With DFT-r2SCAN, we obtain for La5Sn2O12 [C2/m] a magnetic moment of 0.05 μB per atom. With r2SCAN+rVV10 with HSE06 band edges, we obtain for a Li atom occupying a Sr lattice site in Sr4SbAsO [I4mm] (4b site (0, 0.5, 0.16), under growth conditions most favorable to the defect) (remark: further charges may be stable) a formation energy (charge 0, Fermi level at VBM) of 1.18 eV and a formation energy (charge -1, Fermi level at VBM) of 1.33 eV. With DFT-r2SCAN, we obtain for the neutral Ag vacancy in silver subfluoride (Ag2F) (Ag-rich conditions) an unrelaxed formation energy E_f of 0.81 eV and a total moment difference (final − initial) of 0.0 μ_B. Calculations on N_i migration in Cu2O [Pn-3m] (cuprite, q = -1) with DFT-HSE06 (remark: At the lowest form the closed shell isn't the lowest electronic state; In HSE06 the form with 2 unpaired electrons is 0.26 eV lower, and its own barrier is 1.32 eV) yield a 3D migration energy barrier Em of 1.17 eV.